Calculated properties

Q: What does DFT (r2SCAN) give for the Ti_{Sc} defect in rhombohedral ScAlO₃ (scandium aluminate) (R32, #155) (1/8 substitution)?
A: The cell spin magnetic moment is 1 μ_B and the largest local spin magnetic moment μ_spin is 0.761 μ_B.

Q: What does DFT (PBE) give for tetragonal HfZr₂N₃(001) surface (I4/mmm, #139) (13.8 Å thick)?
A: The mean nearest-neighbour (NN) spacing is 2.233 Å, the slab thickness between the outermost nuclei is 11.50 Å and the minimum atomic pair distance r_min is 2.146 Å.

Q: What does SevenNet-0+D3(BJ) (machine-learned potential) give for PbZrSn2O8 (Cmm2)?
A: The Voigt–Reuss–Hill shear modulus is 69.58 GPa, the Young's modulus E in the Hill approximation is 183.3 GPa, the largest normal-mode wavenumber at the simulation cell's Brillouin-zone center is 697.9 cm⁻¹ and the mixing enthalpy with respect to Cmmm PbSn₃O₈ and Cmmm PbZr₃O₈ is 8.488 meV per atom.

Q: What does hybrid DFT (HSE06) give for rhombohedral CdHgSeTe(112̄0) surface (R3m, #160) (8.9 Å thick)?
A: The calculated minimum direct band gap is 1.554 eV.

Task: estimate the SevenNet-0 (machine-learned potential) result for a neutral Cu vacancy in BiCuSeO (P4/nmm) (32-atom cell, from the pure elements).
Answer: defect formation energy -0.31 eV

Task: estimate the DFT (r2SCAN) result for the N_{O} defect (next to 1 Pd) in orthorhombic Sr₂PdO₃ (Immm, #71) (1/15 substitution).
Answer: a-axis length 3.540 Å, lattice constant b 4.019 Å, length of lattice vector c 12.85 Å, avg. dopant–NN distance 1.945 Å and ΔV/V (per-atom volumes) 0.585 %

Q: What does SCAN give for the (11-20) surface of TaP (P-6m2) (16.4 Å film) (remark: doubtful: it includes the strain energy of another functional's geometry)?
A: The γ_surf is 2.76 J m⁻².

Task: estimate the DFT (PBEsol) result for TiSiC2 (P3m1).
Answer: wavenumber of the lowest-lying optical phonon at the Brillouin zone centre (negative if imaginary) 201.2 cm⁻¹

Q: What does DFT (PBE) give for the (001) surface of Rh (Fm-3m) (9.6 Å film)?
A: The γ_surf is 2.37 J m⁻².

Q: What does DFT (PBE) give for tetragonal TaNbN(100) surface (P4/nmm, #129) (4.7 Å thick)?
A: The γ_surf is 2.42 J m⁻².

Q: What does DFT (PBEsol) give for brannerite cadmium metavanadate(010) surface (7.1 Å thick)?
A: The conduction band minimum below the vacuum level is 4.75 eV.

Task: estimate the GFN1-xTB (tight binding) result for tetragonal ordered GaSb₀.₁₂₅As₀.₈₇₅ (P4̄m2, #115) (widely separated impurity pair).
Answer: energy of the pair relative to the two isolated defects 0.021 eV

Task: estimate the r2SCAN+rVV10 result for orthorhombic TaW₂MoSe₈ (Pmm2, #25).
Answer: electronic density of states near the Fermi level (within about 0.4 eV) 0.308 states/eV per atom

Task: estimate the DFT (PBEsol) result for monoclinic ordered Sc₀.₆Al₀.₄N(100) surface (C2/m, #12) (8.8 Å thick).
Answer: γ_surf 3.06 J m⁻²

Q: What does DFT (PBE) give for orthorhombic ordered W₀.₅Mo₀.₅Si₂(010) surface (Pmmn, #59) (3.9 Å thick)?
A: The vacuum work function is 4.49 eV.

Q: What does AM05 give for trigonal In₂GaSb₃(112̄0) surface (P3m1, #156) (9.0 Å thick)?
A: The conduction band minimum below the vacuum level is 3.67 eV.